{"compound": "cubic MoW₃", "space_group": "Fm3̄m", "system": "biaxially strained by -1% in the (001) plane", "method": "EAM (force field)", "atomic volume [Å³/atom]": 15.7}
{"compound": "orthorhombic Nb₃VO₈", "space_group": "Cmmm", "method": "GGA-PBE", "density of states within about 0.4 eV of the Fermi energy [states/eV per atom]": 0.469, "near-EF spin polarization [%]": 32.25, "maximum site-projected spin moment [Bohr magnetons]": 1.969}
{"compound": "cubic MnFe", "space_group": "Pm3̄m", "method": "GGA-PBEsol", "net magnetic moment μ [μB per atom]": 1.52}
{"compound": "monoclinic MgCd₂ZnTe₄", "space_group": "Pm", "system": "pressurized to 6 GPa", "method": "GGA-PBEsol", "calculated min. direct gap [eV]": 1.265}